AcPdSbH (space group P3m1, No. 156) by r2SCAN meta-GGA → main component Vzz of the EFG tensor at Sb -9.59 ×10²¹ V/m², antimony electric field gradient (EFG) asymmetry parameter 0.00, magnitude of e²qQ/h at the Sb site 126 MHz, position of the highest-frequency peak in the antimony NQR spectrum 37.8 MHz, main component Vzz of the EFG tensor at H 0.34 ×10²¹ V/m², hydrogen electric field gradient (EFG) asymmetry parameter 0.00